BEEF-vdW on rev-vdW-DF2 geometries run on bare Cu(111) surface, ordered monolayer of the thiol C4H10S (R-SH → RS* + ½ H2, R = butyl), 2-molecule cell, 5.21 molecules/nm² (remark: not checked against measurements) finished: bare-surface work function Φ0 = 4.99 eV